compound	symmetry	system	functional	remark	⁶⁹Ga A-tensor eigenvalue of least magnitude [MHz]	⁶⁹Ga A-tensor eigenvalue of intermediate magnitude [MHz]	gallium-69 hyperfine parameter along the principal axis of strongest coupling [MHz]
wurtzite gallium mononitride	P6$_3$mc	defect pair of a lithium dopant on a gallium site and a calcium dopant on a gallium site, charge -2, spin 1/2, about Cs symmetry, nucleus: Ga with 4 N at 1.92 to 1.96 Å, 4.65 Å from the atom with the most spin, mean of 2 alike	HSE06	the isotropic part lacks core polarization	0.59	0.67	5.74
zinc-blende GaAs	F-43m	B on Ga's site next to interstitial H, charge 0, spin 1/2, about C3v symmetry, nucleus: Ga with 4 As at 2.44 to 2.46 Å, 5.95 Å from the atom with the most spin, mean of 3 alike	HSE06	the isotropic part lacks core polarization	36.8	37.3	48.0
zinc-blende GaP	F-43m	Cd on Ga's site next to interstitial H, charge -1, spin 1/2, about C3v symmetry, nucleus: Ga with 4 P at 2.33 to 2.37 Å, 7.75 Å from the atom with the most spin, mean of 3 alike	HSE06	this charge is never the stable one; the isotropic part lacks core polarization	43.0	44.0	48.6
β-Ga2O3	C2/m	In on Ga's site next to Li on Ga's site, charge -1, spin 1/2, on the Ga site with 4 O at a mean 1.84 Å and the Ga site with 6 O at a mean 2.00 Å, about C1 symmetry, nucleus: Ga with 4 O at 1.78 to 1.88 Å, 3.23 Å from the atom with the most spin	HSE06	the isotropic part lacks core polarization	-6.80	-8.01	-8.31